DFT results

1. PbAl<sub>2</sub>Co<sub>2</sub>Si (space group Imma): DFT (LDA) magnetic moment 0.1 μ_B/atom
2. TaAs (space group I4<sub>1</sub>md): DFT-PBEsol arithmetic mean of the Voigt and Reuss shear moduli 99.66 GPa, VRH-averaged elastic modulus E 254.7 GPa, C11 307.8 GPa, C12 168.8 GPa, C13 132.5 GPa, C33 255.9 GPa
3. Ni<sub>2</sub>BaP<sub>2</sub> (space group I4/mmm), under 4.5 GPa pressure: AM05 calculated energy band gap 0.0 eV; vs expt.: Ni2BaP2 (122 type, I4/mmm) at ambient pressure: band gap 0 eV (a metal, no gap)
4. PtAuIn (space group Imma): DFT-PBEsol ΔH<sub>f</sub> -0.3 eV per atom
5. Zn<sub>2</sub>HgCdMg<sub>2</sub>Te<sub>6</sub> (space group P2), +2.4% biaxial (001) strain at constant perpendicular cell length: TPSSh calculated minimum vertical band gap 1.018 eV
6. Al<sub>3</sub>GaP<sub>3</sub>As (space group Pmm2): DFT (r2SCAN) cell volume per atom 21 Å³ per atom
7. SbSe<sub>2</sub>S<sub>3</sub>F (space group P1), cell parameters taken from AsSe<sub>2</sub>S<sub>3</sub>F: rVV10 wavenumber of the lowest-lying optical phonon at the Brillouin zone centre (negative if imaginary) 37.45 cm-1
8. Zn<sub>3</sub>MgO<sub>4</sub> (space group P-4m2): vdW-DF2 wavenumber of the lowest-lying optical phonon at the Brillouin zone centre (negative if imaginary) 107.9 cm-1
9. AlAgS<sub>2</sub> (space group Pna2<sub>1</sub>): MACE-MPA-0 (machine-learned potential) ΔH<sub>f</sub> -0.8 eV per atom
10. NiIr (space group P4/mmm): DFT-PBEsol unit cell dimension a 2.636 angstrom, cell parameter along the c axis 3.539 angstrom, crystal density 16.95 g/cm^3, avg. NN distance r<sub>NN</sub> 2.570 angstrom
11. Pt<sub>9</sub>Ti<sub>2</sub>Hf (space group P-3m1): DFT-PBEsol longitudinal sound speed in the polycrystalline material 4.798 km s⁻¹, polycrystalline transverse sound velocity 2.570 km s⁻¹, elastic-constant Debye temperature T<sub>D</sub> 345.1 K
12. Al<sub>6</sub>ZnCa (space group P4/mmm): DFT-PBEsol intrinsic resistivity at 300 K 28 μΩ·cm
13. beta-Si<sub>3</sub>N<sub>4</sub> (space group P6<sub>3</sub>/m), +1.5% biaxial (0001) strain at constant perpendicular cell length: PET-OMat-S (machine-learned potential) elastic strain energy 8.302 meV atom⁻¹, average in-plane stress (tensile positive) 8.103 GPa
14. HfZnO<sub>3</sub> (space group R-3): DFT (LDA) (remark: doubtful: it includes the strain energy of another functional's geometry) ΔH<sub>f</sub> -3.0 eV per atom
15. PtWTi<sub>2</sub> (space group Fm-3m), cell parameters taken from Ti<sub>2</sub>WCu: r2SCAN+rVV10 (remark: doubtful) Fermi velocity averaged over the Fermi surface 3.632 10⁵ m/s
16. Al<sub>8</sub>Ag<sub>2</sub>RhTi (space group P422): HSE12s calculated energy band gap 0.0 eV